crystal  space group  case  method  remark  energy of substitution [eV]
ordered Mo0.5W0.5Se2  P-6m2  S_Se (next to 3 Mo), 1 in 16  r²SCAN+rVV10  doubtful: it includes the strain energy of another functional's geometry  -0.45
B12AsP  R3m  Si substituting for B (site 1 of 4), 1 in 48  r²SCAN+D3(BJ)  doubtful: it includes the strain energy of another functional's geometry  4.12
WGeSi  I4mm  Al_Si, 1 in 9  r²SCAN  doubtful: it includes the strain energy of another functional's geometry  -0.23
Pd6GeSi2  P31m  Al_Si, 1 in 6  MACE-MPA-0 (machine-learned potential)  -  -0.42
ScBSe3  I-4m2  Si substituting for B, under -1.5% of biaxial strain in the (001) plane (on the ordered crystal's own axes), 1 in 5  LDA  doubtful: it includes the strain energy of another functional's geometry  -1.03
BiF$_6$K  Ia$\bar{3}$  Rb substitutional on K, site fraction 1/4  LDA  -  0.08
GeSi3C3Sn  P3m1  Sb_Ge, 1 in 4  PET-OMat-S (machine-learned potential)  -  1.07
Mg2Cd  Cmcm  Zn_Mg (next to 6 Cd and 6 Mg), 1 in 24  r²SCAN  doubtful: it includes the strain energy of another functional's geometry  0.39
Ge7Si5  P3m1  B_Si (site 4 of 5), 1 in 15  GGA-PBEsol  -  0.79
Si4GeC3  P-43m  B_Ge, 1 in 4  GGA-PBEsol  doubtful: it includes the strain energy of another functional's geometry  -1.90
SiO2  P1  P substituting for O (site 6 of 8), 1 in 16  SevenNet-l3i5 (machine-learned potential)  -  5.52
MoN  P63/mmc  vanadium replacing Mo (site 2 of 2), 1 in 16  MACE-MPA-0 (machine-learned potential)  -  -1.21